MoRuZnYBa₄O₁₂ (space group Pmmn, orthorhombic); r2SCAN+U+rVV10; volume: 13.8 Å³ per atom
IrTaO5 (space group P-1); r2SCAN+rVV10; volume: 11.2 Å³ per atom
In₂BeSi₅S₁₂ (space group P1, triclinic); r2SCAN; shear modulus: 20 GPa; Young's modulus: 49 GPa
Ba3Ta4TcO15 (space group P4/mbm); r2SCAN; volume: 13.7 Å³ per atom
NbOsO₄ (space group Pnc2, orthorhombic); r2SCAN; magnetic moment: 0.00 μB per atom
akimotoite (MgSiO3) (space group R-3); r2SCAN; bulk modulus: 212 GPa; vs measured: bulk modulus 210 GPa (ilmenite)
Cu₂Lu₂O₅ (space group Pna2₁, orthorhombic); r2SCAN+U; largest atomic moment: 0.67 μB; magnetisation: 0.00 T; lead of parallel spins over the best other order: -1 meV per magnetic atom
Cr₂Te₃ (space group P3̄1c, trigonal); r2SCAN; magnetisation μ0M in r2SCAN: 0.55 T; self-consistent anisotropy field in r2SCAN: 4.6 T; self-consistent bound on the energy product in r2SCAN: 60 kJ/m³; self-consistent magnetic hardness κ in r2SCAN: 2.06
ZrZn₃S₅ (space group Pmma, orthorhombic); r2SCAN; formation energy: -1.19 eV per atom
GaBiO₃ (space group C2/c, monoclinic); HSE06; calculated band gap: 3.80 eV
Sc2NbO5 (space group C2/m); r2SCAN; formation energy: -3.38 eV per atom
K₃Ni₃GeTa₃O₁₇ (space group P3m1, trigonal); r2SCAN; density: 6.62 g/cm³; energy above competing phases: 57 meV/atom; cohesive energy: 5.51 eV/atom
Sc₂Ge₂Te₅ (space group C2/m, monoclinic); r2SCAN+rVV10; formation energy: -0.78 eV per atom
CrAlCuO₄ (space group C2/c, monoclinic); r2SCAN+U; gain of a spin spiral over the lowest collinear order: 0.0 meV per magnetic atom; twist of the spin spiral: 0 ° per nm; angle from collinear of the spiral's nearest spins that turn: 0.00 °; share of a twist's cost that competing couplings take away: 60 %
ordered Hf₀.₅Ti₂.₅N₂ (space group C2/m, monoclinic); r2SCAN; magnetic moment: 0.00 μB per atom
AlC (space group R3̄m, rhombohedral); r2SCAN+rVV10; magnetic moment: 0.00 μB per atom